{"compound": "clean (0001) surface of ruthenium", "system": "bis(ethylcyclopentadienyl)ruthenium adsorbed on a full inhibitor layer of imidazole (bound by imidazole → C3H3N2* + ½ H2; 4.4 per nm²), less one molecule per cell,, slab cell with a surface area of 1.57 nm²", "method": "transition-state theory on rev-vdW-DF2//r2SCAN+rVV10", "remark": "not checked against measurements; with estimated vibrations", "Arrhenius activation energy of molecular desorption at 250 °C [eV]": 0.68, "common logarithm of k_des in s⁻¹ for the molecularly adsorbed species leaving intact at 150 °C": 10.1, "common logarithm of k_des in s⁻¹ for the molecularly adsorbed species leaving intact at 250 °C": 11.7, "common logarithm of k_des in s⁻¹ for the molecularly adsorbed species leaving intact at 350 °C": 12.7}
{"compound": "(110) face of molybdenum with a half monolayer of atomic oxygen adsorbed in threefold hollow positions (2×1 periodicity)", "system": "bis(ethylcyclopentadienyl)ruthenium adsorbed on a full inhibitor layer of (dimethylamino)trimethylsilane (bound by SiMe3(NMe2) → SiC3H9* + C2H6N*; 1.1 per nm²), slab cell with a surface area of 1.82 nm²", "method": "transition-state theory on optB88-vdW//r2SCAN+rVV10", "remark": "not checked against measurements; with estimated vibrations", "Arrhenius activation energy of molecular desorption at 250 °C [eV]": 0.98, "common logarithm of k_des in s⁻¹ for the molecularly adsorbed species leaving intact at 150 °C": 6.5, "common logarithm of k_des in s⁻¹ for the molecularly adsorbed species leaving intact at 250 °C": 8.8, "common logarithm of k_des in s⁻¹ for the molecularly adsorbed species leaving intact at 350 °C": 10.3}
{"compound": "a-HfO2 with 6.7 F/nm²", "system": "MoCl5 adsorbed on a full inhibitor layer of butanethiol (bound by BuSH + F* → C4H9S* + HF; 4.2 per nm²), less one molecule per cell,, slab cell with a surface area of 1.19 nm²", "method": "transition-state theory on optB88-vdW//r2SCAN+rVV10", "remark": "not checked against measurements; one patch of a glass that a learned potential made; the slab has a lower form; with estimated vibrations", "Arrhenius activation energy of molecular desorption at 400 °C [eV]": 1.11, "common logarithm of k_des in s⁻¹ for the molecularly adsorbed species leaving intact at 250 °C": 7.8, "common logarithm of k_des in s⁻¹ for the molecularly adsorbed species leaving intact at 400 °C": 10.3, "common logarithm of k_des in s⁻¹ for the molecularly adsorbed species leaving intact at 550 °C": 11.8}
{"compound": "clean c-TaN(100), distorted", "system": "butanal adsorbed, slab cell with a surface area of 1.54 nm²", "method": "transition-state theory on optB88-vdW//r2SCAN+rVV10", "remark": "not checked against measurements; a bond of the adsorbed molecule is much longer than in the gas; its electronic state is in doubt; the ideal slab's distortion is peculiar to this cell", "Arrhenius activation energy of molecular desorption at 250 °C [eV]": 2.54, "common logarithm of k_des in s⁻¹ for the molecularly adsorbed species leaving intact at 150 °C": -10.9, "common logarithm of k_des in s⁻¹ for the molecularly adsorbed species leaving intact at 250 °C": -5.1, "common logarithm of k_des in s⁻¹ for the molecularly adsorbed species leaving intact at 350 °C": -1.2, "common logarithm of k_des in s⁻¹ for the molecularly adsorbed species leaving intact at 450 °C": 1.7}
{"compound": "monoclinic ZrO2(-111), hydroxylated (4.5 bridging OH per nm²)", "system": "tetrakis(dimethylamido)zirconium adsorbed on a full inhibitor layer of aniline (bound by aniline + OH* → C6H6N* + H2O; 2.3 per nm²), less one molecule per cell,, slab cell with a surface area of 1.33 nm²", "method": "transition-state theory on rev-vdW-DF2//r2SCAN+rVV10", "remark": "not checked against measurements; with estimated vibrations", "Arrhenius activation energy of molecular desorption at 250 °C [eV]": 1.50, "common logarithm of k_des in s⁻¹ for the molecularly adsorbed species leaving intact at 150 °C": 7.4, "common logarithm of k_des in s⁻¹ for the molecularly adsorbed species leaving intact at 250 °C": 10.8}
{"compound": "TiN(100) (clean surface)", "system": "tricarbonyl(trimethylenemethane)ruthenium adsorbed on a full inhibitor layer of (dimethylamino)dimethyl(octyl)silane (bound by SiMe2(nOct)(NMe2) → SiC12H28N* + ½ H2; 1.1 per nm²), less one molecule per cell,, slab cell with a surface area of 1.78 nm²", "method": "transition-state theory on rev-vdW-DF2//r2SCAN+rVV10", "remark": "not checked against measurements; its electronic state is in doubt; with estimated vibrations", "Arrhenius activation energy of molecular desorption at 250 °C [eV]": 1.20, "common logarithm of k_des in s⁻¹ for the molecularly adsorbed species leaving intact at 150 °C": 5.3, "common logarithm of k_des in s⁻¹ for the molecularly adsorbed species leaving intact at 250 °C": 8.1, "common logarithm of k_des in s⁻¹ for the molecularly adsorbed species leaving intact at 350 °C": 9.9}
{"compound": "clean (110) surface of tungsten", "system": "AlCl3 adsorbed on a full inhibitor layer of butanethiol (bound by BuSH → C4H9S* + ½ H2; 6.1 per nm²), less one molecule per cell,, slab cell with a surface area of 1.48 nm²", "method": "transition-state theory on optB88-vdW//r2SCAN+rVV10", "remark": "not checked against measurements; it binds more strongly between the inhibitors; the reference layer relaxed to a lower form; with estimated vibrations", "Arrhenius activation energy of molecular desorption at 250 °C [eV]": 0.46, "common logarithm of k_des in s⁻¹ for the molecularly adsorbed species leaving intact at 150 °C": 10.6, "common logarithm of k_des in s⁻¹ for the molecularly adsorbed species leaving intact at 250 °C": 11.7, "common logarithm of k_des in s⁻¹ for the molecularly adsorbed species leaving intact at 350 °C": 12.3}
{"compound": "bare W-terminated WC(0001)", "system": "bis(cyclopentadienyl)ruthenium adsorbed, slab cell with a surface area of 0.88 nm²", "method": "transition-state theory on rev-vdW-DF2//r2SCAN+rVV10", "remark": "not checked against measurements; a lower, reacted state exists; the adsorbed molecule has a nearly broken bond", "Arrhenius activation energy of molecular desorption at 250 °C [eV]": 2.23, "common logarithm of k_des in s⁻¹ for the molecularly adsorbed species leaving intact at 150 °C": -8.0, "common logarithm of k_des in s⁻¹ for the molecularly adsorbed species leaving intact at 250 °C": -2.9, "common logarithm of k_des in s⁻¹ for the molecularly adsorbed species leaving intact at 350 °C": 0.5, "common logarithm of k_des in s⁻¹ for the molecularly adsorbed species leaving intact at 450 °C": 3.0}
{"compound": "bare Ir(111)", "system": "bis(cyclopentadienyl)ruthenium adsorbed, 1.02 nm² cell", "method": "transition-state theory on r2SCAN+rVV10", "remark": "crowded by its periodic images; the adsorbed molecule has a nearly broken bond", "Arrhenius activation energy of molecular desorption at 250 °C [eV]": 2.42, "log10 of the attempt frequency for molecular desorption in s⁻¹ at 250 °C": 18.2, "common logarithm of k_des in s⁻¹ for the molecularly adsorbed species leaving intact at 150 °C": -10.7, "common logarithm of k_des in s⁻¹ for the molecularly adsorbed species leaving intact at 250 °C": -5.1, "common logarithm of k_des in s⁻¹ for the molecularly adsorbed species leaving intact at 350 °C": -1.4, "common logarithm of k_des in s⁻¹ for the molecularly adsorbed species leaving intact at 450 °C": 1.3}
{"compound": "product state of Ru(chd)(CO)3 → Ru(chd)(CO)2* + CO on amorphous Al2O3 with 7.2 OH per nm²", "system": "H2 adsorbed, slab cell with a surface area of 1.11 nm²", "method": "transition-state theory on HSE06-D3(BJ)//r2SCAN+rVV10", "remark": "not checked against measurements; one patch of a glass that a learned potential made; the slab has a lower form", "Arrhenius activation energy of molecular desorption at 250 °C [eV]": 0.03, "common logarithm of k_des in s⁻¹ for the molecularly adsorbed species leaving intact at 150 °C": 12.9, "common logarithm of k_des in s⁻¹ for the molecularly adsorbed species leaving intact at 250 °C": 12.9, "common logarithm of k_des in s⁻¹ for the molecularly adsorbed species leaving intact at 350 °C": 13.0, "common logarithm of k_des in s⁻¹ for the molecularly adsorbed species leaving intact at 450 °C": 13.0}
{"compound": "amorphous MoO3 with 4.1 OH per nm² (a model of molybdenum's native oxide)", "system": "tricarbonyl(trimethylenemethane)ruthenium adsorbed on a full inhibitor layer of aniline (bound by aniline + OH* → C6H6N* + H2O; 2.7 per nm²), less one molecule per cell,, 1.46 nm² cell", "method": "transition-state theory on optB88-vdW//r2SCAN+rVV10", "remark": "not checked against measurements; one patch of a glass that a learned potential made; with estimated vibrations", "Arrhenius activation energy of molecular desorption at 250 °C [eV]": 1.10, "common logarithm of k_des in s⁻¹ for the molecularly adsorbed species leaving intact at 150 °C": 4.4, "common logarithm of k_des in s⁻¹ for the molecularly adsorbed species leaving intact at 250 °C": 6.9, "common logarithm of k_des in s⁻¹ for the molecularly adsorbed species leaving intact at 350 °C": 8.6}
{"compound": "methylated amorphous SiO2 (a model of SiOCH), with 2.8 Si-CH3 and 1.4 OH per nm²", "system": "bis(hexafluoroacetylacetonato)copper adsorbed on a full inhibitor layer of (dimethylamino)trimethylsilane (bound by SiMe3(NMe2) + H* → SiC3H9* + C2H7N; 0.7 per nm²), 1.45 nm² cell", "method": "transition-state theory on HSE06-D3(BJ)//r2SCAN+rVV10", "remark": "not checked against measurements; crowded by its periodic images; one patch of a glass that a learned potential made; the slab may have a lower form; with estimated vibrations", "Arrhenius activation energy of molecular desorption at 250 °C [eV]": 0.76, "common logarithm of k_des in s⁻¹ for the molecularly adsorbed species leaving intact at 150 °C": 9.5, "common logarithm of k_des in s⁻¹ for the molecularly adsorbed species leaving intact at 250 °C": 11.2, "common logarithm of k_des in s⁻¹ for the molecularly adsorbed species leaving intact at 350 °C": 12.4}
{"compound": "a-Si3N4 surface at coverages of 4.3 nm⁻² for F and 4.3 nm⁻² for NH", "system": "tetrakis(ethylmethylamido)hafnium adsorbed, slab cell with a surface area of 1.16 nm²", "method": "transition-state theory on optB88-vdW//r2SCAN+rVV10", "remark": "not checked against measurements; crowded by its periodic images; one patch of a glass that a learned potential made; the slab has a lower form", "Arrhenius activation energy of molecular desorption at 250 °C [eV]": 1.35, "common logarithm of k_des in s⁻¹ for the molecularly adsorbed species leaving intact at 150 °C": 5.4, "common logarithm of k_des in s⁻¹ for the molecularly adsorbed species leaving intact at 250 °C": 8.5, "common logarithm of k_des in s⁻¹ for the molecularly adsorbed species leaving intact at 350 °C": 10.6, "common logarithm of k_des in s⁻¹ for the molecularly adsorbed species leaving intact at 450 °C": 12.0}
{"compound": "clean (0001) surface of cobalt", "system": "MoCl5 adsorbed on a full inhibitor layer of ethanol (bound by EtOH → C2H5O* + ½ H2; 5.4 per nm²), slab cell with a surface area of 1.47 nm²", "method": "transition-state theory on optB88-vdW//r2SCAN+rVV10", "remark": "not checked against measurements; it binds more strongly between the inhibitors; the adsorbed precursor is ionized, so this holds only at about one per cell; with estimated vibrations", "Arrhenius activation energy of molecular desorption at 400 °C [eV]": 1.59, "common logarithm of k_des in s⁻¹ for the molecularly adsorbed species leaving intact at 250 °C": 1.5, "common logarithm of k_des in s⁻¹ for the molecularly adsorbed species leaving intact at 400 °C": 4.9, "common logarithm of k_des in s⁻¹ for the molecularly adsorbed species leaving intact at 550 °C": 7.1}
{"compound": "native cobalt oxide, modelled as wurtzite CoO(0001) with 5.7 bridging OH/nm²", "system": "(1-ethyl-1,4-cyclohexadiene)(ethylbenzene)ruthenium adsorbed, slab cell with a surface area of 1.40 nm²", "method": "transition-state theory on HSE06-D3(BJ)//r2SCAN+rVV10", "remark": "not checked against measurements; crowded by its periodic images", "Arrhenius activation energy of molecular desorption at 250 °C [eV]": 0.93, "common logarithm of k_des in s⁻¹ for the molecularly adsorbed species leaving intact at 150 °C": 7.3, "common logarithm of k_des in s⁻¹ for the molecularly adsorbed species leaving intact at 250 °C": 9.5, "common logarithm of k_des in s⁻¹ for the molecularly adsorbed species leaving intact at 350 °C": 10.9, "common logarithm of k_des in s⁻¹ for the molecularly adsorbed species leaving intact at 450 °C": 11.9}
{"compound": "clean (100) surface of copper", "system": "tetrakis(dimethylamido)hafnium adsorbed on a full inhibitor layer of aniline (bound by aniline → C6H6N* + ½ H2; 3.9 per nm²), slab cell with a surface area of 1.01 nm²", "method": "transition-state theory on r2SCAN+rVV10", "remark": "not checked against measurements; with estimated vibrations", "Arrhenius activation energy of molecular desorption at 250 °C [eV]": 0.68, "log10 of the attempt frequency for molecular desorption in s⁻¹ at 250 °C": 19.1, "common logarithm of k_des in s⁻¹ for the molecularly adsorbed species leaving intact at 150 °C": 10.9, "common logarithm of k_des in s⁻¹ for the molecularly adsorbed species leaving intact at 250 °C": 12.5}
{"compound": "hydroxylated rutile-type SnO2(110) with 4.7 μ1-OH and 4.7 μ2-OH per nm²", "system": "bis(ethylcyclopentadienyl)ruthenium adsorbed on a full inhibitor layer of (dimethylamino)trimethylsilane (bound by SiMe3(NMe2) + H* → SiC3H9* + C2H7N; 2.3 per nm²), less one molecule per cell,, slab cell with a surface area of 1.29 nm²", "method": "transition-state theory on rev-vdW-DF2//r2SCAN+rVV10", "remark": "not checked against measurements; sensitive to the slab's thickness; with estimated vibrations", "Arrhenius activation energy of molecular desorption at 250 °C [eV]": 0.80, "common logarithm of k_des in s⁻¹ for the molecularly adsorbed species leaving intact at 150 °C": 8.7, "common logarithm of k_des in s⁻¹ for the molecularly adsorbed species leaving intact at 250 °C": 10.5, "common logarithm of k_des in s⁻¹ for the molecularly adsorbed species leaving intact at 350 °C": 11.8}
{"compound": "Si0.5Ge0.5(100) carrying OH on the Si and H on the Ge of each dimer, alternately on either side of the row", "system": "Mo(CO)6 adsorbed, slab cell with a surface area of 1.22 nm²", "method": "transition-state theory on HSE06-D3(BJ)//r2SCAN+rVV10", "remark": "not checked against measurements; one random arrangement of the alloy", "Arrhenius activation energy of molecular desorption at 250 °C [eV]": 0.58, "common logarithm of k_des in s⁻¹ for the molecularly adsorbed species leaving intact at 150 °C": 10.0, "common logarithm of k_des in s⁻¹ for the molecularly adsorbed species leaving intact at 250 °C": 11.4, "common logarithm of k_des in s⁻¹ for the molecularly adsorbed species leaving intact at 350 °C": 12.3, "common logarithm of k_des in s⁻¹ for the molecularly adsorbed species leaving intact at 450 °C": 12.9}